Compound; System; Theory; Remark; per-cell infrared absorption intensity for light polarized normal to the surface [km/mol]
α-cristobalite SiO2(101) with 4.9 single silanols per nm²; "band of the bend of OH bonded to Si (mixed with the Si-O stretch of OH bonded to Si; motion of the slab's own bonds; the lower in wavenumber of 2 such; one mode per cell) at the reacting site before the step O-SiMe3* + WF6 → O-WF5* + SiMe3F (earlier: SiMe3(NMe2) binds at O-H and loses NMe2 as HNMe2), 1.6 nm² cell"; DFT-PBEsol; not checked against measurements; 4.7